Sc+V co-substituted Hf$_{0.5}$Zr$_{0.5}$O$_{2}$ with the tetragonal P42/nmc structure (cation-site fractions: 9.38% Sc, 9.38% V), stress-free, Hf$_{13}$Zr$_{13}$Sc$_{3}$V$_{3}$O$_{64}$ SQS supercell, one configuration | hybrid DFT (HSE06) (remark: the same calculation in r2SCAN+rVV10 missed its lab check; the tetragonal cell is distorted, and is tetragonal only on average) | mean static dielectric constant at fixed strain: 41.1 | minimum principal value of the static relative permittivity tensor at fixed strain: 21.7 | intermediate principal static κ at fixed strain: 45.0 | largest principal static dielectric constant at fixed strain: 56.8
Al$_{3}$Sc [Pm$\bar{3}$m], L1_2, 2 GPa constant triaxial tension, additional tensile load along [100], other stress components relaxed, stress and strain referenced to the state under hydrostatic tension | DFT (r2SCAN) (remark: past the first instability in r2SCAN) | deformation enthalpy at 12.5% elongation: 115.1 meV/atom | deformation enthalpy at 15% elongation: 152.3 meV/atom | deformation enthalpy at 17.5% elongation: 191.1 meV/atom | deformation enthalpy at 20% elongation: 231.7 meV/atom | deformation enthalpy at 22.5% elongation: 274.1 meV/atom | deformation enthalpy at 25% elongation: 317.8 meV/atom
amorphous In-Ga mixed oxide with a molar In-to-Ga ratio of 2:1, O atom (of a hydroxyl; neighbours In at 2.03 Å (which has 4 O), In at 2.17 Å (6 O); H at 0.969 Å; 0.97 Å from the defect) at interstitial H (charge +1; as a hydroxyl; nearest metals In at 2.4 Å, In at 2.4 Å, In at 3.0 Å, Ga at 3.1 Å and Ga at 3.1 Å) | r2SCAN with a full core hole (remark: such values missed their lab check; a learned potential made the glass) | oxygen K-edge absorption threshold shift ΔE relative to the same atom in the absence of the defect: 1.34 eV | centre-of-gravity shift of the O K-edge absorption spectrum with respect to the same atom in the defect-free cell: 0.90 eV
Cu at the coincidence interface of Ru(0001) with β-Si$_{3}$N$_{4}$(0001), interfacial solute density of one atom per 1.58 nm², 25:3 surface cells in coincidence at 30°, Si$_{3}$N$_{4}$ side strained by 2.6% and 2.6% | DFT (PBEsol) (remark: the same calculation in r2SCAN missed its lab check; an idealized interface, with no sites tried inside the Si3N4; the fracture surfaces are metastable; includes a transfer of charge that parted faces wouldn't have) | Rice-Wang change in work of separation per solute atom, solute on the Si$_{3}$N$_{4}$ fracture surface (negative if embrittling): 0.57 eV
CH$_{3}$C(a) → CH$_{2}$C(a) + H(a) on the Rh(100) facet | RPBE//rev-vdW-DF2 | activation barrier relative to the adsorbed reactant: 0.82 eV
Sn replacing Zn near the interface of an amorphous Al$_{2}$O$_{3}$ layer on amorphous InGaZn$_{4}$O$_{7}$, 0.3 Å into the amorphous Al2O3 from interface 2, at a site bonded to 3 O, Fermi level at the VBM of amorphous InGaZn4O7, against grey Sn and hcp Zn | DFT (r2SCAN) (remark: one site in one model; not checked against measurements) | defect formation energy in charge state +2: -1.69 eV | defect formation energy in charge state +1: -0.56 eV | defect formation energy in charge state 0: 0.33 eV
amorphous phase of In-Ga-Zn-O with 3:1:1 cation stoichiometry, O atom (bonded to 3 In and 1 Zn; 3.08 Å from the defect) at an O vacancy (charge +2; the missing O was bonded to 3 In; nearest metals In at 2.2 Å, In at 2.5 Å, In at 3.1 Å, Ga at 3.5 Å and In at 3.5 Å) | LAK on r2SCAN geometries (remark: such values missed their lab check; a learned potential made the glass) | ¹⁷O C_Q: 1.99 MHz
A-type La$_{2}$O$_{3}$, Sc-for-La substitution, charge +1, spin 1/2, about Cs symmetry, nucleus: La with 7 O at 2.33 to 2.77 Å, 2.77 Å from the atom with the most spin, mean of 2 alike | r2SCAN on HSE06 geometries | Voronoi spin population of the atom: -0.006 electrons
amorphous In-Ga mixed oxide with a molar In-to-Ga ratio of 1:5, Ga atom (bonded to 4 O and 1 H; to 4 O without the defect; 1.77 Å from the defect) at an O vacancy with two H 4.2 and 7.2 Å away (charge +2; as one H on metal and a hydroxyl; the missing O was bonded to 3 Ga; the metals nearest to the vacant site are Ga at 1.9 Å, Ga at 2.2 Å, Ga at 2.3 Å, Ga at 3.0 Å and Ga at 3.0 Å) | DFT (r2SCAN) (remark: not checked against measurements; a learned potential made the glass; without the cell's charged background, about 0.2 eV higher per unit of positive charge; with the core hole its sign may differ) | initial-state Ga 1s core-level binding energy shift relative to the Ga average in the defect-free film: 0.64 eV | initial-state Ga 1s core-level binding energy shift relative to the same atom in the defect-free structure: 0.14 eV
bare W(110) surface, C atom (bonded to 2 H and 2 C; C-C 1.51 to 1.52 Å) of intact adsorbed BuSH, adsorbate coverage of 0.88 per nm² | r2SCAN on r2SCAN+rVV10 geometries (remark: at best metastable, as a reacted form is lower) | C Bader charge (ground state): 0.04 e | Bader charge on core-ionised C, counting the hole's positive charge: -1.07 e | number of electrons gained by the adsorbate on core-hole formation from Bader analysis, which overestimates the charge transfer: 0.45
gas-phase electron-impact reaction e + Mn(SiH$_{3}$)(CO)$_{5}$ → Mn(SiH$_{3}$)(CO)$_{4}$⁺ + CO + 2e with rearrangement of the cation | B2GP-PLYP-D3(BJ)//ωB97X-D3(BJ) (remark: not checked against measurements) | thermochemical threshold E$_{th}$(0 K): 10.64 eV
Zn$_{2}$SnO$_{4}$ (P$_{4122}$) with 6.25% In substitution for Zn (1.5×10²¹ cm⁻³), ordered neutral dopants, site CN = 6 (O neighbors), undoped-host lattice (r2SCAN), site sym. 2, w/o SOC | DFT (r2SCAN) (remark: not checked against measurements; another form is close in energy, and other methods may prefer it) | doping-induced shift of the lowest VBM-derived level: -0.237 eV | share of the valence-band-edge spectral weight in the lowest split level: 13 % | energy shift upon doping of the second-lowest component of the split valence band maximum: -0.051 eV | Bloch spectral weight of the second level of the split VBM in order of increasing energy: 47 % | third-lowest valence band edge sublevel shift on doping: 0.006 eV | share of spectral weight in the third-lowest sublevel of the split VBM: 31 %
CH$_{2}$OH adsorbed on Ru(10$\bar{1}$5) precovered with 2,3-dimethylbutadiene at 1.2 molecules per nm², 1.69 nm² cell, dmbd: 2,3-dimethylbutadiene | rev-vdW-DF2 | shortest adsorbate-to-substrate C–Ru bond distance: 2.10 angstrom | shortest adsorbate-to-substrate O–Ru bond distance: 2.20 angstrom | intra-adsorbate C–H bond length: 1.10 angstrom | intra-adsorbate C–O bond length: 1.47 angstrom | intra-adsorbate O–H bond length: 0.99 angstrom
TaCl$_{5}$* → TaCl$_{4}$* + Cl* on TaSi$_{2}$(10$\bar{1}$2), Si-terminated, 3.9 N(CH$_{3}$)$_{2}$ nm⁻² precoverage, 1.53 nm² surface supercell | RPBE//rev-vdW-DF2 (remark: the layer rearranges into a higher form than its reference, and a lower one may exist; the barrier may be far too high, as the top wasn't joined to the reactant; no saddle, as the path falls straight to the products; the reactant is unbound in this method, so this means little) | E$_{max}$(proposed path) − E(adsorbed reactant): 3.44 eV
amorphous phase of In-Ga-Zn-O with 2:1:3 cation stoichiometry, O atom (bonded to 2 In, 1 Ga and 1 Zn; 3.13 Å from the defect) at an O vacancy holding one H (charge -1; as H on metal; the missing O was bonded to 1 In, 1 Ga and 1 Zn; nearest metals Zn at 1.7 Å, Ga at 1.7 Å, In at 2.3 Å, In at 2.8 Å and Zn at 3.2 Å) | DFT (r2SCAN) (remark: not checked against measurements; a learned potential made the glass; it may ionize in a larger cell; metals trap two of the electrons, and in HSE06 such forms are almost never as stable as charge +1; without the cell's charged background, about 0.2 eV higher per unit of positive charge; with the core hole its sign may differ) | initial-state O 1s core-level binding energy shift relative to the O average in the defect-free film: 0.31 eV | initial-state O 1s core-level binding energy shift relative to the same atom in the defect-free structure: 0.00 eV
HfZrO$_{4}$ [Pc], La-for-Zr substitution next to a Sr-for-Hf substitution, polar orthorhombic phase, Hf and Zr in alternate (001) planes, charge 0, spin 1/2, about C1 symmetry, nucleus: O with 1 Zr at 2.03 Å, 1 Hf at 2.07 Å, 1 O at 2.26 Å and 1 La at 2.59 Å, 2.26 Å from the atom with the most spin | PBEsol on HSE06 geometries (remark: the defect's images may have set the spin's place) | a$_{iso}$(¹⁷O): -29.1 MHz | anisotropic part b of the ¹⁷O hyperfine interaction (A∥ = a$_{iso}$ + 2b): -59.2 MHz | e²qQ/h for ¹⁷O: -6.05 MHz | Voronoi spin population of the atom: 0.385 electrons
an extra Rh atom in amorphous TiSi2O6, charge +1, mean over cells' lowest sites | DFT (r2SCAN) (remark: a learned potential made the glass) | Q$_{B}$(Rh): 0.75 e | total magnetization: 1 μB
gas-phase reaction Ti(CH$_{3}$CH(CH$_{3}$)O)4 + HI → Ti(CH$_{3}$CH(CH$_{3}$)O)3I + CH$_{3}$CH(CH$_{3}$)OH | transition-state theory with Eckart tunneling on r2SCAN-D4//ωB97X-D3(BJ) (remark: the same calculation in ωB97M-V missed its lab check on rates; overstated, as the saddle lies below the reactants; another path may be far faster) | log10 k at 100 °C (high-pressure limit, k in cm³ molecule⁻¹ s⁻¹): -9.8 | log10 k at 200 °C (high-pressure limit, k in cm³ molecule⁻¹ s⁻¹): -10.4 | log10 k at 300 °C (high-pressure limit, k in cm³ molecule⁻¹ s⁻¹): -10.9 | log10 k at 400 °C (high-pressure limit, k in cm³ molecule⁻¹ s⁻¹): -11.3
RuAl [Pm$\bar{3}$m], atomic F_ads on the (110) face, stepped (5 4 $\bar{1}$) surface without reconstruction, 10.9 Å terraces, step edges parallel to [1$\bar{1}$1], one F for every 10.3 Å of step, at the terrace center and 1-fold coordinated by terrace Al | DFT (PBEsol) (remark: not checked against measurements; on a coarse k-mesh; may be a saddle) | energy relative to the most stable mid-terrace site: 0.03 eV
clean niobium (110) surface, ordered monolayer of the phosphonic acid C8H19O3P (R-PO(OH)2 → RPO3H* + ½ H2, R = octyl) | optB88-vdW on rev-vdW-DF2 geometries (remark: not checked against measurements; a small difference, which magnifies errors) | reaction energy per additional molecule as coverage goes from 3.72 to 4.34 nm⁻² (negative if favourable): -3.8 eV | reaction energy per additional molecule as coverage goes from 4.34 to 5.21 nm⁻² (negative if favourable): -3.4 eV
amorphous phase of In-Ga-Zn-O with 1:3:2 cation stoichiometry, Zn atom (bonded to 4 O; 2.36 Å from the defect) at an O vacancy with one H 3.8 Å away (charge -1; as H on metal; the missing O was bonded to 3 Ga; the metals nearest to the vacant site are Ga at 1.4 Å, In at 2.1 Å, Zn at 2.4 Å, Ga at 3.3 Å and Ga at 3.4 Å) | LAK on r2SCAN geometries (remark: such values missed their lab check; a learned potential made the glass; metals trap two of the electrons, and in HSE06 such forms are almost never as stable as charge +1) | ⁶⁷Zn quadrupole coupling constant (C_Q): -18.5 MHz
bare amorphous Al2O3, one impact of a neutral 25 eV Ar atom, incident along the normal, aimed at a point 0.1 Å from the middle of the widest gap between the top atoms, on a line that passes 0.60 Å from O 1.6 Å below the top and 1.78 Å from Al 1.7 Å below the top, slab at 0 K | r2SCAN molecular dynamics (remark: not checked against measurements; one trajectory, not a mean; a learned potential made the glass) | outgoing angle of the reflected argon atom with respect to the surface normal: 3 ° | θ$_{scat}$ of reflected Ar (measured from the incident direction): 177 °
Si on Ga's site with added H near the interface of pseudomorphic Al0.25Ga0.75N on GaN(0001), 4.2 Å into the Al0.25Ga0.75N from interface 1, the Ga face, (0001), of GaN against Al0.25Ga0.75N | hybrid DFT (HSE06) (remark: one site in one model; the passivant doesn't stay bonded at the defect; not checked against measurements) | E$_{b}$(H) at constant q = +1 (vs. free H atom, E$_{b}$ > 0 means bound): -0.69 eV
amorphous In-Ga mixed oxide with a molar In-to-Ga ratio of 1:2, O atom (bonded to 2 In and 2 Ga; 3.16 Å from the defect) at interstitial H (charge -1; as a hydroxyl; nearest metals Ga at 2.4 Å, Ga at 2.5 Å, Ga at 2.5 Å, In at 2.9 Å and Ga at 3.2 Å) | DFT (r2SCAN) (remark: such values missed their lab check; a learned potential made the glass; metals trap two of the electrons, and in HSE06 such forms are almost never as stable as charge +1) | ¹⁷O C_Q: 2.44 MHz | quadrupolar asymmetry: 0.54